Computed values

crystal & space group & theory & remark & magnetic moment per atom [μB per atom] \\
\hline
MnNi$_{6}$AlH & F-43m & r2SCAN & - & 0.66 \\
Rh$_{3}$O$_{5}$F & Pmn2$_{1}$ & PBE & - & 0.00 \\
Cu$_{3}$Co$_{2}$V$_{2}$O$_{10}$ & P-3m1 & r2SCAN & - & 0.00 \\
ZrV$_{2}$H$_{5}$ & I4$_{1}$/amd & r2SCAN & - & 0.05 \\
Pa$_{3}$Ni$_{2}$ & R-3 & r2SCAN & - & 0.00 \\
Na$_{2}$MgCo$_{3}$O$_{8}$ & C2/m & r²SCAN+U & the magnetic order is undecided & 0.07 \\
SrSn$_{2}$As$_{2}$ & R-3m & PBE & - & 0.00 \\
EuGa$_{2}$ & Imma & r2SCAN & - & 2.36 \\